- clean Cu(111) surface, inhibitor layer of iodoethane (bound by EtI → C2H5* + I*), lateral cell area: 1.48 nm²: RPBE//r2SCAN+rVV10 (remark: r2SCAN+rVV10 missed its lab check on layers' densities and losses) reaction energy per added molecule (from 0 to 0.7 per nm²) -0.12 eV, reaction energy per added molecule (from 0.7 to 1.3 per nm²) -0.09 eV, reaction energy per added molecule (from 1.3 to 2 per nm²) -0.14 eV, reaction energy per added molecule (from 2 to 2.7 per nm²) 0.03 eV, reaction energy per added molecule (from 2.7 to 3.4 per nm²) 1.62 eV
- hydroxylated α-Al2O3(0001), with 15.3 bridging OH per nm², ordered monolayer of the silanetriol C4H12O3Si (O-H* + R-Si(OH)3 → O-Si(OH)2R* + H2O, R = butyl): BEEF-vdW on rev-vdW-DF2 geometries (remark: not checked against measurements; the silanes aren't cross-linked; a small difference, which magnifies errors) reaction energy per added molecule (on going from 3.41 to 5.11 per nm², negative if favourable) 1.5 eV
- amorphous SiO₂ film surface with an areal OH density of 4.1/nm², inhibitor layer of benzoic acid (bound by PhCOOH + OH* → C7H5O2* + H2O), lateral cell area: 1.45 nm²: r2SCAN+rVV10 (remark: this method missed its lab check on layers' densities and losses; one patch of a glass that a learned potential made; the slab has a lower form) reaction energy per added molecule (from 0 to 0.7 per nm²) -0.40 eV, reaction energy per added molecule (from 0.7 to 1.4 per nm²) -0.08 eV, reaction energy per added molecule (from 1.4 to 2.1 per nm²) 0.06 eV, reaction energy per added molecule (from 2.1 to 2.8 per nm²) 0.04 eV, reaction energy per added molecule (from 2.8 to 3.4 per nm²) 0.09 eV, reaction energy per added molecule (from 3.4 to 4.1 per nm²) 0.53 eV
- a-Si₃N₄ with an areal density of 4.3 per nm² for NH₂ and 4.3 per nm² for NH, inhibitor layer of methanesulfonic acid (bound by MeSO3H + NH2* → CH3SO3* + NH3), lateral cell area: 1.16 nm²: optB88-vdW//r2SCAN+rVV10 (remark: r2SCAN+rVV10 missed its lab check on layers' densities and losses; one patch of a glass that a learned potential made; the slab has a lower form) reaction energy per added molecule (from 0 to 0.9 per nm²) -1.16 eV, reaction energy per added molecule (from 0.9 to 1.7 per nm²) -1.10 eV, reaction energy per added molecule (from 1.7 to 2.6 per nm²) -0.88 eV, reaction energy per added molecule (from 2.6 to 3.4 per nm²) -0.92 eV, reaction energy per added molecule (from 3.4 to 4.3 per nm²) -0.09 eV
- bare rutile TiO2(110), ordered monolayer of the thiol C12H26S (R-SH → RS* + H*, R = dodecyl, H* on a surface anion): r2SCAN+rVV10 on rev-vdW-DF2 geometries (remark: not checked against measurements; sensitive to the slab's thickness; a small difference, which magnifies errors; at one density or more, not every molecule is bonded to the surface; at one density or more, protons moved, so the layer isn't quite the equation's product) reaction energy per added molecule (on going from 3.49 to 5.23 per nm², negative if favourable) -1.0 eV
- bare monoclinic HfO₂(001) substrate, ordered monolayer of the phosphonic acid C2H7O3P (R-PO(OH)2 → RPO3H* + H*, R = ethyl, H* on a surface anion): rev-vdW-DF2 (remark: not checked against measurements; a small difference, which magnifies errors; at one density or more, protons moved, so the layer isn't quite the equation's product; at one density or more, includes a rearrangement of the surface) reaction energy per added molecule (on going from 2.53 to 3.79 per nm², negative if favourable) -2.7 eV
- bare W(110), inhibitor layer of acetylacetone (enol) (bound by Hacac → C5H7O2* + ½ H2), 1.48 nm² cell: rev-vdW-DF2//r2SCAN+rVV10 (remark: r2SCAN+rVV10 missed its lab check on layers' densities and losses; this form may be reached only by further steps) reaction energy per added molecule (from 0 to 0.7 per nm²) -3.03 eV, reaction energy per added molecule (from 0.7 to 1.3 per nm²) -3.05 eV, reaction energy per added molecule (from 1.3 to 2 per nm²) -3.23 eV, reaction energy per added molecule (from 2 to 2.7 per nm²) -2.22 eV, reaction energy per added molecule (from 2.7 to 3.4 per nm²) -0.02 eV
- bare monoclinic WO₃(001) substrate, ordered monolayer of the thiol C11H22S (R-SH → RS* + H*, R = undec-10-enyl, H* on a surface anion): r2SCAN+rVV10 on rev-vdW-DF2 geometries (remark: not checked against measurements; a small difference, which magnifies errors; at one density or more, protons moved, so the layer isn't quite the equation's product) reaction energy per added molecule (on going from 1.84 to 3.69 per nm², negative if favourable) -1.8 eV
- wurtzite-structure (B4) CoO(0001) with 5.7 bridging OH per nm², standing in for the native oxide of cobalt, inhibitor layer of acetic acid (bound by AcOH + OH* → C2H3O2* + H2O), lateral cell area: 1.40 nm²: HSE06-D3(BJ)//r2SCAN+rVV10 (remark: r2SCAN+rVV10 missed its lab check on layers' densities and losses) reaction energy per added molecule (from 4.3 to 5 per nm²) -1.01 eV, reaction energy per added molecule (from 5 to 5.7 per nm²) -0.93 eV
- clean (100)-oriented TiN surface, inhibitor layer of trimethoxy(phenyl)silane (bound by SiPh(OMe)3 → SiC8H11O2* + CH3O*), lateral cell area: 1.78 nm²: RPBE//r2SCAN+rVV10 (remark: r2SCAN+rVV10 missed its lab check on layers' densities and losses; the full layer's count is a toss-up) reaction energy per added molecule (from 0.6 to 1.1 per nm²) 0.76 eV, reaction energy per added molecule (from 1.1 to 1.7 per nm²) 0.98 eV
- bare Mo(110) surface, ordered monolayer of the alkyne C6H10 (R-C≡CH → RCC* + ½ H2, R = butyl): rev-vdW-DF2 (remark: not checked against measurements; a small difference, which magnifies errors) reaction energy per added molecule (on going from 3.58 to 4.09 per nm², negative if favourable) -2.7 eV, reaction energy per added molecule (on going from 4.09 to 4.77 per nm², negative if favourable) -3.5 eV
- bare Co(0001) surface, ordered monolayer of the phosphonic acid C12H27O3P (R-PO(OH)2 → RPO3H* + ½ H2, R = dodecyl): r2SCAN+rVV10 on rev-vdW-DF2 geometries (remark: not checked against measurements; a small difference, which magnifies errors) reaction energy per added molecule (on going from 3.17 to 3.81 per nm², negative if favourable) -3.4 eV, reaction energy per added molecule (on going from 3.81 to 4.76 per nm², negative if favourable) -2.3 eV
- clean Ru(0001) surface, inhibitor layer of pivalic acid (bound by tBuCOOH → C5H9O2* + ½ H2), lateral cell area: 1.57 nm²: RPBE//r2SCAN+rVV10 (remark: r2SCAN+rVV10 missed its lab check on layers' densities and losses) reaction energy per added molecule (from 0 to 0.6 per nm²) -0.54 eV, reaction energy per added molecule (from 0.6 to 1.3 per nm²) -0.36 eV, reaction energy per added molecule (from 1.3 to 1.9 per nm²) -0.18 eV, reaction energy per added molecule (from 1.9 to 2.5 per nm²) -0.39 eV, reaction energy per added molecule (from 2.5 to 3.2 per nm²) 0.89 eV, reaction energy per added molecule (from 3.2 to 3.8 per nm²) 2.73 eV
- bare Ta(110) surface, ordered monolayer of the phosphonic acid C4H11O3P (R-PO(OH)2 → RPO3H* + ½ H2, R = butyl): rev-vdW-DF2 (remark: not checked against measurements; a small difference, which magnifies errors) reaction energy per added molecule (on going from 3.72 to 4.35 per nm², negative if favourable) -3.7 eV
- H-passivated Si(100)-2×1 with each dimer atom bonded to one H, inhibitor layer of butanal (bound by butanal + H* → C4H9O*), lateral cell area: 1.18 nm²: optB88-vdW//r2SCAN+rVV10 (remark: r2SCAN+rVV10 missed its lab check on layers' densities and losses; this layer may not form) reaction energy per added molecule (from 0 to 0.8 per nm²) -1.88 eV, reaction energy per added molecule (from 0.8 to 1.7 per nm²) -1.92 eV, reaction energy per added molecule (from 1.7 to 2.5 per nm²) -1.96 eV, reaction energy per added molecule (from 2.5 to 3.4 per nm²) -2.13 eV, reaction energy per added molecule (from 3.4 to 4.2 per nm²) -1.89 eV, reaction energy per added molecule (from 4.2 to 5.1 per nm²) -2.15 eV
- bare (111)-oriented Cu₂O surface, ordered monolayer of the amine C4H11N (R-NH2 → RNH2*, R = butyl): rev-vdW-DF2 (remark: not checked against measurements; a non-stoichiometric surface may be more stable; a small difference, which magnifies errors; at one density or more, not every molecule is bonded to the surface; at one density or more, includes a rearrangement of the surface) reaction energy per added molecule (on going from 3.23 to 4.84 per nm², negative if favourable) -0.8 eV